Calculated properties

Calculations on a LaRu2GeP(100) slab [I4mm, No. 107] (d_slab = 8.3 Å) with DFT-r2SCAN yield a surface energy of 1.74 J/m².

With PBE0, we obtain for SrLa2SnO6 [R3, No. 146] a computed band gap of 6.02 eV.

Calculations on a Si(Ga) center (4-fold site) in SrRh2Ga2 [Cmme, No. 67] (1 out of 12) with PET-OMat-S (machine-learned potential) yield a substitution energy of -0.38 eV.

Calculations on FeCo2Pt5Ni2 [P4/mmm, No. 123] with DFT-HSE06 yield a magnetic moment of 1.15 μB per atom.

Calculations on a neutral Ru vacancy in Ru2Cl5I [Amm2] (32-atom cell) with r²SCAN+SOC yield a density of states within about 0.4 eV of the Fermi level of 0.769 states/eV per atom.

Calculations on a Co(Ge) center in stannite-type Cu2HgGeS4 (1 out of 5) with DFT-HSE06 yield a computed widest gap near the Fermi level of 0.905 eV, a computed gap between filled and empty levels of 0.000 eV, a net spin moment of the cell of 1 μB and a largest spin moment on one atom of 2.256 μB. In the lab, undoped Cu2HgGeS4 (high-temperature orthorhombic, Pmn21) shows a band gap of 1.6 eV.

Calculations on a V(S)[0] center (site 3 of 4) in TaNb2MoS8 [Pmm2, No. 25] (24-site supercell) with HSE06+D3(BJ) (remark: doubtful: the average over energy may be far from the value at the Fermi level itself, and can even change the other way) yield a density of states within about 0.4 eV of the Fermi level of 0.335 states/eV per atom.

With DFT-HSE06, we obtain for MgLi2SiSe4 [I-42m, No. 121] a hole mass (harmonic mean over directions) of 1.160 m_e.

Calculations on Ca3Ag3AsP2 [P-6, No. 174] with MACE-MPA-0+D3(BJ) (machine-learned potential) yield a transverse speed of sound in a polycrystal of 2.822 km/s and an elastic Debye temperature of 345.4 K.

With DFT-HSE06, we obtain for Ni substituting for Ag (next to 6 Al and 3 Y) in YAgAl [P31m] (1 in 9) a density of states within about 0.4 eV of the Fermi level of 0.480 states/eV per atom.

Calculations on an Al(Pt) center in V7Pt [Im-3m, No. 229] (1 out of 4) with DFT-HSE06 yield a density of states within about 0.4 eV of the Fermi level of 0.835 states/eV per atom.

Calculations on the (100) surface of GaAl4As2Sb3 [I-4m2] (4.2 Å film) with DFT-PBEsol yield a surface energy of 0.55 J/m².